single interstitial In atom in a-TaB2, relaxed from the largest voids, site-averaged by r2SCAN (remark: a learned potential made the glass) => Bader charge of In (at rest) 0.32 e, Bader volume of In (at rest) 15.2 Å³, magnetic moment of In (at rest) 0 μB, distance from In to its nearest atom (at rest) 2.21 Å